r2SCAN+rVV10 gives Tl2BiGaO4 (Pmn21) a theoretical band gap of 1.73 eV. r2SCAN meta-GGA predicts that K4UPu3O12 (Immm) has a site moments (U) of 0.05 μB. r2SCAN meta-GGA predicts that DyPd2Ge2 (I4/mmm) has a quadrupole coupling size (Ge) of 20.3 MHz and a highest NQR line (Ge) of 3.38 MHz. r2SCAN meta-GGA gives HfCo2Sn2 (Pmmn) a mean Bader basin volume (Hf) of 14.3 Å³, a mean Bader basin volume (Co) of 15.2 Å³ and a mean Bader basin volume (Sn) of 21.2 Å³. r2SCAN+rVV10 gives CuPS4 (C2/c) a formation energy of -0.20 eV/atom. r2SCAN with spin–orbit coupling gives Sr3GeSe4 (Pmm2) a valence spin splitting of 110 meV and a conduction spin splitting of 71 meV. r2SCAN+rVV10 shifted to the HSE06 gap predicts that C7H5NO5Pb (P21/c) has a refractive index at 589 nm (along c) of 1.65, a refractive index at 589 nm (along b) of 2.00 and a refractive index at 589 nm (along a) of 2.09. r2SCAN meta-GGA predicts that NbRh6In5 (Cmmm) has an electrons per atom (filled shells, In 5p) of 2.1 and a band centre from the Fermi level (filled shells, In 5p) of -4.13 eV. r2SCAN+rVV10 predicts that Pb4SBr6 (Cm) has a formation energy of -0.96 eV/atom. r2SCAN+rVV10 predicts that Sr2RhSi (R3m) has an absorption of a small sphere in water (400 to 700 nm) of 38 μm²/μm³ and an absorption of a small sphere in water (700 to 1350 nm) of 6.4 μm²/μm³. r2SCAN+rVV10 predicts that C18H20N4NiO6 (P-1) has an elastic constant (C45) of -2.1 GPa, an elastic constant (C46) of -1.0 GPa and an elastic constant (C56) of 2.7 GPa. r2SCAN meta-GGA predicts that BaAu2ZnIn (I-4m2) has a bulk modulus of 62 GPa. r2SCAN+rVV10 gives C9H10ClCuNO3P (P-1) a distance to the next valence band of 0.02 eV. r2SCAN meta-GGA predicts that Sc2Pt2GaGe3 (Cm) has a theoretical band gap with spin-orbit coupling of 0.00 eV. r2SCAN+rVV10 predicts that Rb2NpCl4F2 (C2/m) has a net magnetic moment of 0.33 μB/atom. r2SCAN meta-GGA gives La8CuSn2 (C2/m) a plasma frequency of 1.83 eV, a rms Fermi velocity of 2.02 ×10⁵ m/s, a resistivity times mean free path of 32.4 ×10⁻¹⁶ Ω m², a lowest plasma frequency of 1.48 eV, a highest plasma frequency of 2.01 eV and a resistivity times mean free path along best axis of 28.2 ×10⁻¹⁶ Ω m².